Within r²SCAN, HfZr2Zn3 (P4/mmm) is found to have a bulk modulus of 119 GPa.
Within r²SCAN, Mg4Rh2PtAu (R-3m) is found to have a bulk modulus of 125 GPa.
Within r²SCAN, CaSc2Ag3 (P4/mmm) is found to have a bulk modulus of 67 GPa.
PdPt4Ag (P4/mmm) was studied in r²SCAN, where its bulk modulus equals 215 GPa.
Mn2PdS4 (Fd-3m) was studied in r²SCAN, where its bulk modulus equals 81 GPa.
MnTiSe3 (P21/m) was studied in r2SCAN+rVV10, where its bulk modulus equals 38 GPa.
Within r2SCAN+rVV10, RbCuSe4 (P212121) is found to have a bulk modulus of 21 GPa.
Y6CuAg5 (Immm) was studied in r²SCAN, where its bulk modulus equals 72 GPa.
Within r²SCAN, β-MgPd3 is found to have a bulk modulus of 143 GPa.
Ca3BiP (P4/mbm) was studied in r2SCAN+rVV10, where its bulk modulus equals 42 GPa.
La2MgFeO6 (C2/m) was studied in r2SCAN+U, where its bulk modulus equals 150 GPa.
Within r²SCAN, ZrCoIrGa (F-43m) is found to have a bulk modulus of 188 GPa.